Li₂Al₂P₂IBr [P3m1] (superlattice, 1/1 stacking) was studied in PBEsol, where its average volume per atom equals 25 Å³/atom.